DFT results

InCr3O4Cl4 (Pmm2), sheet, 2 layers
functional: r²SCANh
remark: doubtful
electron affinity χ: 4.2 eV